| Crystal | Case | Method | Remark | Lower bound on log₁₀(r_TiN(100)/r_SiO2) at 150 °C | Lower bound on log₁₀(r_TiN(100)/r_SiO2) at 250 °C | Upper bound on log10(r_TiN(100)/r_SiO2) at 150 °C | Upper bound on log10(r_TiN(100)/r_SiO2) at 250 °C |
|---|---|---|---|---|---|---|---|
| uncovered TiN(100) compared with amorphous SiO2 having an OH density of 4.1 nm⁻² | initial uptake of tricarbonyl(cycloheptatriene)molybdenum after the inhibitor acetic acid (100 Pa; a layer with a one-molecule gap in each cell wherever it stays), at 10 Pa precursor | transition-state theory on r2SCAN+rVV10 (no better than guessing on published processes) | this method missed its lab check on sticking probabilities; first steps on ideal surfaces, not a film's selectivity; one patch of a glass that a learned potential made; the limits are for a further step that takes 1 s or no time; the slab has a lower form; this approach missed its lab check on selectivity; uptake on SiO2 may be too high; uptake on TiN(100) is rough | -5.3 | -6.8 | 9.9 | 8.6 |